Relaxed structures from a DFT study of these cases:
- the reaction Zr* + N2H4(g) → Zr(N2H4)* at a top Zr atom (originally bonded to 6 F) on β-ZrF4(100)
- the reaction Zr(N2H4)* + 4 F* → Zr vacancy + ZrF4(N2H4)(g) at a top Zr atom (originally bonded to 6 F) on β-ZrF4(100)
- the reaction Zr* + 4 F* → Zr vacancy + ZrF4(g) at a top Zr atom (originally bonded to 6 F) on β-ZrF4(100)
- the reaction Zr* + 4 F* + N2H4(g) → Zr vacancy + ZrF4(N2H4)(g) at a top Zr atom (originally bonded to 6 F) on β-ZrF4(100)
- the etch reaction ZrF4(s) + N2H4(g) → ZrF4(N2H4)(g) of bulk ZrF4 (C2/c)
- a top Zr atom (originally bonded to 6 F) carrying 1 N2H4 on β-ZrF4(100)

They can include metastable forms and reference structures, such as a clean host or a free molecule. Learned potentials proposed many of the starting structures, and made any amorphous part.

A slab (F128H4N2Zr32), relaxed in r2SCAN+rVV10 with the first 54 atoms held:
166
Lattice="12.5928 0 0 3.1541 12.1914 0 0 0 32.5" pbc="T T F"
F 8.293 0.229 6.013
F 3.203 1.425 6
F 3.574 6.325 6.014
F 11.076 7.521 6
F 10.513 4.226 6.604
F 6.764 6.041 6.618
F 5.794 10.322 6.604
F 14.638 12.137 6.618
F 1.495 4.386 6.896
F 9.369 10.482 6.896
F 5.878 0.895 7.079
F 13.751 6.991 7.079
F 4.005 3.724 7.285
F 11.879 9.819 7.285
Zr 4.113 1.719 7.613
Zr 2.83 5.574 7.57
Zr 11.987 7.815 7.613
Zr 10.704 11.67 7.57
F 10.845 2.102 8.087
F 6.126 8.197 8.088
F 8.74 5.354 8.188
F 4.021 11.45 8.188
F 11.486 5.972 8.32
F 6.767 12.068 8.32
F 4.787 5.819 8.4
F 12.66 11.915 8.4
Zr 11.532 0.152 8.48
Zr 10.416 4.125 8.471
Zr 6.812 6.248 8.48
Zr 5.697 10.221 8.471
F 7.436 0.999 9.049
F 2.662 2.151 9
F 2.717 7.094 9.049
F 10.536 8.247 9.001
F 0.376 1.393 9.327
F 5.309 2.244 9.284
F 8.855 3.015 9.265
F 12.305 3.808 9.312
F 6.688 4.335 9.289
F 8.249 7.488 9.327
F 13.182 8.34 9.285
F 4.135 9.111 9.265
F 7.586 9.904 9.312
F 14.561 10.431 9.289
F 2.225 4.56 9.396
F 10.1 10.656 9.396
F 10.72 0.757 10.428
Zr 7.088 2.545 10.386
Zr 1.327 2.974 10.4
F 10.132 5.055 10.414
F 6.001 6.853 10.428
Zr 2.369 8.641 10.386
Zr 9.201 9.069 10.4
F 5.413 11.15 10.414
F 6.205 0.952 11.439
F 1.829 1.194 11.44
F 14.093 7.048 11.449
F 9.705 7.282 11.449
F 8.636 1.645 11.493
F 3.091 3.338 11.507
F 8.026 4.058 11.466
F 3.923 7.742 11.486
F 10.96 9.429 11.494
F 13.495 9.577 11.544
F 3.306 10.155 11.459
F 8.661 10.742 11.53
F 12.274 2.463 11.555
F 5.622 3.47 11.56
F 13.4 4.637 11.557
F 7.568 8.551 11.565
Zr 9.384 5.392 12.346
Zr 4.66 11.486 12.343
F 12.209 0.102 12.373
Zr 10.607 1.465 12.364
F 10.281 3.487 12.388
F 7.495 6.193 12.383
Zr 5.886 7.562 12.372
F 5.575 9.584 12.373
F 5.093 5.68 12.748
F 12.96 11.786 12.741
F 11.392 5.676 12.78
F 6.668 11.779 12.771
F 2.696 5.18 13.14
F 12.481 7.883 13.134
F 10.559 11.264 13.107
Zr 8.68 12.076 13.144
F 4.61 1.787 13.164
Zr 4.296 3.817 13.178
Zr 13.406 5.996 13.171
Zr 12.182 9.912 13.168
F 1.511 0.679 13.944
F 6.909 1.241 13.969
F 9.294 1.786 13.987
F 8.629 4.331 14.044
F 9.391 6.75 13.97
F 2.177 7.352 14.004
F 4.576 7.888 13.971
F 8.378 10.142 14.034
F 3.922 10.435 14.017
F 11.799 1.901 14.064
F 2.678 2.851 14.09
F 6.233 3.652 14.067
F 13.095 4.068 14.076
F 7.095 7.98 14.079
F 10.552 8.925 14.058
F 14.102 9.747 14.059
F 4.841 0.178 15.092
Zr 7.808 2.713 15.108
F 4.187 4.634 15.115
F 12.707 6.321 15.105
Zr 8.863 8.409 15.138
Zr 3.112 8.846 15.15
F 12.026 10.71 15.079
Zr 0.957 2.299 15.151
F 0.173 0.635 16.149
F 9.604 3.157 16.139
F 4.93 9.239 16.107
F 8.215 0.974 16.238
F 2.584 1.444 16.244
F 6.036 2.191 16.169
F 8.057 6.745 16.186
F 3.517 7.043 16.214
F 13.93 8.337 16.229
F 9.775 10.034 16.24
F 1.888 3.891 16.287
F 10.464 7.558 16.269
F 12.186 3.016 16.523
F 7.495 9.127 16.503
F 2.747 10.35 16.48
F 7.401 4.189 16.555
Zr 4.486 1.082 17.015
Zr 3.349 5.134 17.042
Zr 12.382 7.239 17.051
Zr 11.271 11.241 17.051
F 6.722 11.422 17.12
F 13.291 11.705 17.062
F 11.512 5.342 17.151
F 4.125 3.179 17.313
F 5.403 5.697 17.254
F 14.101 6.08 17.423
F 11.95 9.291 17.377
F 9.347 12.184 17.48
Zr 10.636 3.588 17.916
Zr 7.336 5.739 17.908
Zr 6.002 9.549 17.945
Zr 15.215 11.904 17.957
F 11.044 1.508 18.211
F 9.309 5.35 18.19
F 4.492 11.003 18.265
F 7.084 7.647 18.486
F 4.621 8.389 18.584
F 9.056 2.965 18.805
F 3.995 1.116 18.868
N 0.988 1.315 18.907
F 3.409 5.103 18.922
F 12.163 7.183 18.919
F 11.375 11.392 18.92
H 1.989 1.154 19.02
H 0.785 2.311 18.985
F 14.475 10.574 19.103
F 11.918 3.689 19.363
F 6.872 4.928 19.538
F 6.817 10.167 19.544
N 0.243 0.61 19.935
H 0.861 0.072 20.533
H 12.289 1.262 20.489

A slab (F128H4N2Zr32), relaxed in r2SCAN+rVV10 with the first 54 atoms held:
166
Lattice="12.5928 0 0 3.1541 12.1914 0 0 0 32.5" pbc="T T F"
F 8.293 0.229 6.013
F 3.203 1.425 6
F 3.574 6.325 6.014
F 11.076 7.521 6
F 10.513 4.226 6.604
F 6.764 6.041 6.618
F 5.794 10.322 6.604
F 14.638 12.137 6.618
F 1.495 4.386 6.896
F 9.369 10.482 6.896
F 5.878 0.895 7.079
F 13.751 6.991 7.079
F 4.005 3.724 7.285
F 11.879 9.819 7.285
Zr 4.113 1.719 7.613
Zr 2.83 5.574 7.57
Zr 11.987 7.815 7.613
Zr 10.704 11.67 7.57
F 10.845 2.102 8.087
F 6.126 8.197 8.088
F 8.74 5.354 8.188
F 4.021 11.45 8.188
F 11.486 5.972 8.32
F 6.767 12.068 8.32
F 4.787 5.819 8.4
F 12.66 11.915 8.4
Zr 11.532 0.152 8.48
Zr 10.416 4.125 8.471
Zr 6.812 6.248 8.48
Zr 5.697 10.221 8.471
F 7.436 0.999 9.049
F 2.662 2.151 9
F 2.717 7.094 9.049
F 10.536 8.247 9.001
F 0.376 1.393 9.327
F 5.309 2.244 9.284
F 8.855 3.015 9.265
F 12.305 3.808 9.312
F 6.688 4.335 9.289
F 8.249 7.488 9.327
F 13.182 8.34 9.285
F 4.135 9.111 9.265
F 7.586 9.904 9.312
F 14.561 10.431 9.289
F 2.225 4.56 9.396
F 10.1 10.656 9.396
F 10.72 0.757 10.428
Zr 7.088 2.545 10.386
Zr 1.327 2.974 10.4
F 10.132 5.055 10.414
F 6.001 6.853 10.428
Zr 2.369 8.641 10.386
Zr 9.201 9.069 10.4
F 5.413 11.15 10.414
F 6.2 0.959 11.448
F 14.088 7.045 11.435
F 9.704 7.285 11.448
F 1.833 1.196 11.451
F 8.637 1.642 11.491
F 3.101 3.345 11.488
F 8.028 4.053 11.462
F 13.4 4.637 11.549
F 3.922 7.74 11.484
F 10.957 9.434 11.502
F 3.311 10.153 11.457
F 8.66 10.746 11.53
F 12.28 2.46 11.568
F 5.625 3.469 11.562
F 7.564 8.556 11.563
F 13.499 9.575 11.555
Zr 9.382 5.388 12.344
Zr 4.66 11.487 12.345
F 12.207 0.097 12.364
Zr 10.606 1.462 12.367
F 10.287 3.483 12.392
F 7.496 6.193 12.366
Zr 5.886 7.562 12.368
F 5.575 9.587 12.384
F 12.959 11.782 12.744
F 5.098 5.681 12.754
F 11.389 5.68 12.766
F 6.664 11.784 12.788
F 2.697 5.194 13.135
F 12.473 7.884 13.121
F 10.557 11.261 13.12
F 4.608 1.788 13.195
Zr 4.299 3.818 13.172
Zr 13.403 5.999 13.155
Zr 12.177 9.914 13.18
Zr 8.68 12.074 13.154
F 1.486 0.657 13.968
F 6.916 1.241 13.969
F 9.296 1.776 13.984
F 2.631 2.861 14.007
F 8.619 4.327 14.03
F 9.391 6.748 13.962
F 2.171 7.37 13.977
F 4.568 7.887 13.964
F 8.376 10.117 14.016
F 3.896 10.429 14.011
F 11.803 1.859 14.091
F 6.232 3.647 14.072
F 13.07 4.079 14.057
F 7.085 7.958 14.075
F 10.564 8.925 14.081
F 14.082 9.75 14.079
F 4.893 0.146 15.106
Zr 0.969 2.329 15.132
Zr 7.81 2.707 15.117
F 4.175 4.594 15.111
F 12.717 6.328 15.091
Zr 8.855 8.394 15.132
Zr 3.103 8.833 15.137
F 12.022 10.728 15.104
F 2.671 1.482 16.15
F 9.602 3.163 16.098
F 4.898 9.245 16.093
F 6.046 2.184 16.186
F 8.057 6.739 16.184
F 3.513 7.026 16.185
F 13.947 8.326 16.246
F 0.329 0.719 16.324
F 8.234 0.949 16.255
F 1.904 3.882 16.269
F 10.452 7.549 16.262
F 9.738 10.02 16.252
F 12.175 3.068 16.461
F 7.462 9.116 16.47
F 2.694 10.374 16.471
F 7.401 4.19 16.556
Zr 4.484 1.085 17.032
Zr 12.375 7.224 17.043
Zr 3.36 5.132 17.054
F 11.486 5.355 17.127
Zr 11.215 11.22 17.072
F 6.723 11.418 17.107
F 5.413 5.709 17.22
F 13.252 11.614 17.243
F 11.935 9.267 17.348
F 4.137 3.194 17.354
F 14.097 6.058 17.407
F 9.339 12.18 17.503
Zr 10.64 3.585 17.901
Zr 7.334 5.737 17.914
Zr 5.996 9.541 17.926
Zr 15.203 11.878 17.954
F 11.112 1.519 18.126
F 9.298 5.336 18.205
F 4.472 10.976 18.166
F 7.082 7.656 18.472
F 4.601 8.385 18.549
F 9.035 2.907 18.706
F 3.95 1.099 18.86
H 1.553 1.444 18.924
F 3.446 5.181 18.926
F 12.188 7.182 18.912
F 11.269 11.26 18.947
N 0.769 1.006 19.408
F 11.838 3.747 19.38
F 6.845 4.95 19.544
F 6.756 10.18 19.543
F 14.675 11.043 19.569
H 12.822 1.791 19.773
H 5.404 12.157 20.267
N 1.361 0.353 20.57
H 3.915 11.753 20.785

A slab (F128H4N2Zr32), relaxed in r2SCAN+rVV10 with the first 54 atoms held:
166
Lattice="12.5928 0 0 3.1541 12.1914 0 0 0 32.5" pbc="T T F"
F 8.293 0.229 6.013
F 3.203 1.425 6
F 3.574 6.325 6.014
F 11.076 7.521 6
F 10.513 4.226 6.604
F 6.764 6.041 6.618
F 5.794 10.322 6.604
F 14.638 12.137 6.618
F 1.495 4.386 6.896
F 9.369 10.482 6.896
F 5.878 0.895 7.079
F 13.751 6.991 7.079
F 4.005 3.724 7.285
F 11.879 9.819 7.285
Zr 4.113 1.719 7.613
Zr 2.83 5.574 7.57
Zr 11.987 7.815 7.613
Zr 10.704 11.67 7.57
F 10.845 2.102 8.087
F 6.126 8.197 8.088
F 8.74 5.354 8.188
F 4.021 11.45 8.188
F 11.486 5.972 8.32
F 6.767 12.068 8.32
F 4.787 5.819 8.4
F 12.66 11.915 8.4
Zr 11.532 0.152 8.48
Zr 10.416 4.125 8.471
Zr 6.812 6.248 8.48
Zr 5.697 10.221 8.471
F 7.436 0.999 9.049
F 2.662 2.151 9
F 2.717 7.094 9.049
F 10.536 8.247 9.001
F 0.376 1.393 9.327
F 5.309 2.244 9.284
F 8.855 3.015 9.265
F 12.305 3.808 9.312
F 6.688 4.335 9.289
F 8.249 7.488 9.327
F 13.182 8.34 9.285
F 4.135 9.111 9.265
F 7.586 9.904 9.312
F 14.561 10.431 9.289
F 2.225 4.56 9.396
F 10.1 10.656 9.396
F 10.72 0.757 10.428
Zr 7.088 2.545 10.386
Zr 1.327 2.974 10.4
F 10.132 5.055 10.414
F 6.001 6.853 10.428
Zr 2.369 8.641 10.386
Zr 9.201 9.069 10.4
F 5.413 11.15 10.414
F 6.209 0.956 11.449
F 14.098 7.046 11.442
F 9.707 7.288 11.445
F 1.83 1.192 11.456
F 8.641 1.645 11.49
F 3.096 3.335 11.488
F 8.027 4.057 11.455
F 13.391 4.64 11.54
F 3.922 7.739 11.484
F 10.954 9.437 11.512
F 3.31 10.151 11.461
F 8.668 10.747 11.532
F 12.282 2.46 11.568
F 5.623 3.468 11.561
F 7.564 8.557 11.563
F 13.495 9.579 11.551
Zr 9.381 5.39 12.339
Zr 4.662 11.486 12.35
F 12.208 0.095 12.37
Zr 10.609 1.463 12.368
F 10.288 3.484 12.39
F 7.497 6.199 12.363
Zr 5.883 7.56 12.366
F 5.573 9.584 12.382
F 5.098 5.679 12.75
F 12.959 11.78 12.747
F 11.387 5.678 12.764
F 6.665 11.778 12.794
F 2.695 5.187 13.108
F 12.48 7.881 13.108
F 10.559 11.254 13.148
F 4.606 1.785 13.181
Zr 4.294 3.814 13.173
Zr 13.401 5.99 13.152
Zr 12.181 9.91 13.181
Zr 8.684 12.078 13.158
F 1.484 0.647 13.987
F 6.923 1.249 13.967
F 9.303 1.783 13.979
F 2.639 2.848 14.03
F 8.601 4.338 14.007
F 9.389 6.759 13.959
F 2.161 7.335 14.024
F 4.561 7.882 13.967
F 8.379 10.11 14.007
F 3.908 10.42 14.018
F 11.808 1.859 14.095
F 6.216 3.646 14.076
F 13.087 4.074 14.059
F 7.074 7.961 14.075
F 10.591 8.921 14.116
F 14.085 9.728 14.073
F 4.906 0.154 15.103
Zr 7.82 2.72 15.114
F 4.155 4.622 15.098
F 12.667 6.327 15.075
Zr 8.84 8.397 15.131
Zr 3.109 8.832 15.145
F 12.056 10.75 15.121
Zr 0.966 2.315 15.16
F 9.6 3.217 16.063
F 4.897 9.219 16.132
F 8.279 0.957 16.243
F 2.653 1.468 16.193
F 6.068 2.194 16.194
F 8.036 6.754 16.182
F 3.51 7.053 16.231
F 9.742 10.026 16.23
F 1.903 3.869 16.266
F 10.413 7.553 16.295
F 13.935 8.321 16.264
F 0.284 0.696 16.355
F 12.168 3.091 16.458
F 7.383 4.215 16.522
F 7.464 9.14 16.476
F 2.695 10.367 16.454
Zr 4.503 1.124 17.047
Zr 3.342 5.135 17.045
Zr 12.348 7.206 17.013
Zr 11.199 11.231 17.04
F 6.776 11.448 17.139
F 11.461 5.37 17.163
F 5.39 5.697 17.188
F 11.937 9.276 17.322
F 4.129 3.214 17.351
F 14.071 6.035 17.356
F 13.237 11.62 17.375
F 9.385 12.183 17.445
Zr 10.618 3.566 17.924
Zr 7.302 5.735 17.901
Zr 6.015 9.619 17.946
Zr 15.201 11.873 18.003
F 11.174 1.563 18.146
F 4.535 11.117 18.129
F 9.252 5.321 18.211
F 6.951 7.646 18.429
H 14.028 9.332 18.509
F 8.969 2.843 18.599
F 4.537 8.606 18.696
F 4.287 1.13 18.909
F 3.438 5.251 18.915
F 12.354 7.287 18.896
F 11.227 11.177 18.941
N 14.574 9.952 19.102
H 2.799 9.401 19.374
F 11.605 3.937 19.488
F 6.793 4.949 19.527
F 6.944 10.121 19.506
F 12.457 0.119 19.81
H 12.86 10.478 19.994
N 13.775 10.157 20.303
H 14.211 10.93 20.798

A slab (F128H4N2Zr32), relaxed in r2SCAN+rVV10 with the first 54 atoms held:
166
Lattice="12.5928 0 0 3.1541 12.1914 0 0 0 32.5" pbc="T T F"
F 8.293 0.229 6.013
F 3.203 1.425 6
F 3.574 6.325 6.014
F 11.076 7.521 6
F 10.513 4.226 6.604
F 6.764 6.041 6.618
F 5.794 10.322 6.604
F 14.638 12.137 6.618
F 1.495 4.386 6.896
F 9.369 10.482 6.896
F 5.878 0.895 7.079
F 13.751 6.991 7.079
F 4.005 3.724 7.285
F 11.879 9.819 7.285
Zr 4.113 1.719 7.613
Zr 2.83 5.574 7.57
Zr 11.987 7.815 7.613
Zr 10.704 11.67 7.57
F 10.845 2.102 8.087
F 6.126 8.197 8.088
F 8.74 5.354 8.188
F 4.021 11.45 8.188
F 11.486 5.972 8.32
F 6.767 12.068 8.32
F 4.787 5.819 8.4
F 12.66 11.915 8.4
Zr 11.532 0.152 8.48
Zr 10.416 4.125 8.471
Zr 6.812 6.248 8.48
Zr 5.697 10.221 8.471
F 7.436 0.999 9.049
F 2.662 2.151 9
F 2.717 7.094 9.049
F 10.536 8.247 9.001
F 0.376 1.393 9.327
F 5.309 2.244 9.284
F 8.855 3.015 9.265
F 12.305 3.808 9.312
F 6.688 4.335 9.289
F 8.249 7.488 9.327
F 13.182 8.34 9.285
F 4.135 9.111 9.265
F 7.586 9.904 9.312
F 14.561 10.431 9.289
F 2.225 4.56 9.396
F 10.1 10.656 9.396
F 10.72 0.757 10.428
Zr 7.088 2.545 10.386
Zr 1.327 2.974 10.4
F 10.132 5.055 10.414
F 6.001 6.853 10.428
Zr 2.369 8.641 10.386
Zr 9.201 9.069 10.4
F 5.413 11.15 10.414
F 6.194 0.954 11.435
F 14.09 7.047 11.442
F 9.709 7.286 11.446
F 1.832 1.195 11.453
F 8.636 1.641 11.491
F 3.098 3.341 11.49
F 8.028 4.054 11.464
F 3.923 7.741 11.486
F 10.958 9.44 11.499
F 13.496 9.578 11.546
F 3.31 10.153 11.457
F 8.664 10.744 11.532
F 12.28 2.46 11.566
F 5.625 3.466 11.565
F 13.396 4.636 11.551
F 7.568 8.552 11.566
Zr 9.383 5.392 12.342
Zr 4.662 11.484 12.345
F 12.21 0.097 12.365
Zr 10.608 1.464 12.366
F 10.287 3.485 12.387
F 7.495 6.192 12.37
Zr 5.887 7.56 12.369
F 5.578 9.583 12.378
F 5.092 5.681 12.746
F 12.96 11.785 12.745
F 11.387 5.678 12.774
F 6.666 11.782 12.789
F 2.693 5.186 13.127
F 12.476 7.883 13.123
F 10.559 11.269 13.132
Zr 8.684 12.081 13.148
F 4.602 1.789 13.19
Zr 4.292 3.817 13.174
Zr 13.4 5.993 13.162
Zr 12.181 9.913 13.172
F 6.916 1.278 13.927
F 1.489 0.649 13.976
F 9.304 1.791 13.983
F 2.633 2.855 14.029
F 8.628 4.339 14.032
F 9.389 6.757 13.963
F 2.174 7.351 13.99
F 4.573 7.877 13.969
F 8.37 10.123 14.015
F 3.91 10.42 14.007
F 11.807 1.859 14.09
F 6.224 3.674 14.072
F 13.078 4.072 14.07
F 7.085 7.96 14.081
F 10.56 8.931 14.068
F 14.094 9.739 14.06
F 4.92 0.156 15.104
Zr 0.967 2.306 15.149
Zr 7.807 2.724 15.103
F 4.157 4.605 15.114
F 12.709 6.329 15.095
Zr 8.857 8.409 15.129
Zr 3.107 8.827 15.134
F 12.039 10.715 15.096
F 9.582 3.159 16.128
F 4.907 9.24 16.102
F 8.196 0.959 16.201
F 2.665 1.466 16.171
F 6.037 2.205 16.171
F 8.079 6.75 16.201
F 3.508 7.032 16.207
F 13.941 8.33 16.235
F 9.752 10.038 16.238
F 0.29 0.703 16.328
F 1.887 3.869 16.291
F 10.461 7.581 16.264
F 2.715 10.367 16.441
F 12.151 3.063 16.461
F 7.385 4.205 16.543
F 7.475 9.124 16.484
Zr 4.5 1.1 17.033
Zr 12.373 7.24 17.045
Zr 11.237 11.244 17.045
Zr 3.341 5.129 17.055
F 11.463 5.374 17.124
F 6.755 11.43 17.101
F 13.265 11.78 17.111
F 5.395 5.703 17.222
F 4.128 3.199 17.359
F 14.08 6.06 17.41
F 11.956 9.305 17.355
F 9.367 12.187 17.494
Zr 10.668 3.58 17.913
Zr 7.318 5.744 17.902
Zr 5.996 9.592 17.926
Zr 15.161 11.819 17.966
F 9.27 5.278 18.214
F 4.517 11.129 18.169
F 11.298 1.538 18.28
F 7.001 7.656 18.457
F 4.547 8.54 18.602
F 9.112 2.814 18.731
F 4.08 1.1 18.883
F 3.432 5.187 18.929
F 12.166 7.203 18.912
F 11.382 11.364 18.915
F 14.45 10.484 19.116
F 11.835 3.866 19.398
F 6.841 4.943 19.532
F 6.801 10.18 19.535
H 1.971 1.112 19.623
H 0.729 2.206 19.726
N 0.178 0.306 20.051
N 1.148 1.384 20.155
H 3.748 11.697 20.524
H 11.989 0.579 20.645
